Simulation summary

[DFT (PBEsol)] MnGeO₃ ilmenite, under uniaxial strain of -2% in the [0001] direction: net magnetic moment μ = 0.0 μB/atom
[DFT-LDA] Fe₃NiB₂ (Fmm2), applied [001]–[100] shear of +2.25%: net magnetic moment μ = 1.1 μB/atom
[PBE+D3(BJ)] ordered TiS₁.₅Te₀.₅ (P3m1), cell parameters taken from Mo₂S₃Te: net magnetic moment μ = 0.1 μB/atom
[WC] WNi₂Al (Fm3̄m), cell parameters taken from TiNi₂Al: net magnetic moment μ = 0.0 μB/atom
[r2SCAN meta-GGA] FeOCl, ultrathin sheet: net magnetic moment μ = 1.7 μB/atom
[HSE06+D3(BJ)] VOCl (Pmmn), biaxial ε∥ = +0.75%, (001) plane: net magnetic moment μ = 0.7 μB/atom
[DFT (PBE)] ordered FeAs₀.₅Sb₀.₅ (Amm2): net magnetic moment μ = 0.5 μB/atom
[DFT (PBE)] EuZnAlP₂ (P2₁/m), under uniaxial strain of +2.25% in the [010] direction: net magnetic moment μ = 1.4 μB/atom
[DFT (PBE)] RhCo (R3̄m): net magnetic moment μ = 1.1 μB/atom
[DFT (PBE)] Mn₅Ni₁₀In₄Sb (R3̄m): net magnetic moment μ = 1.1 μB/atom
[mBJ] YTiAl2O6 (I-42m): net magnetic moment μ = 0.1 μB/atom
[DFT (PBEsol)] Sr₂GeMnO₆ (P3̄m1), P = 3 GPa (remark: not the ground state): net magnetic moment μ = 0.3 μB/atom